First-principles data

crystal; case; method; enthalpy of reaction at 298 K [eV]
reaction 6 Al(N(CH3)2)3(g) + 1/2 [ScBr3]2(g) → Al3Sc(s) + 3 AlBr(g) + 18 CH3NCH2(g) + 9 H2(g); -; CCSD(T) with measured sublimation enthalpies and rev-vdW-DF2's formation energy of the solid; 29.39
reaction 2 Ru(Me-amd)2(CO)2(g) + 3/2 Si2H6(g) → Ru2Si3(s) + 4 CH3NCCH2(g) + 4 HCN(g) + 4 CO(g) + 21/2 H2(g); Me-amd: N,N'-dimethylacetamidinate; CCSD(T) with measured sublimation enthalpies and rev-vdW-DF2's formation energy of the solid; 10.05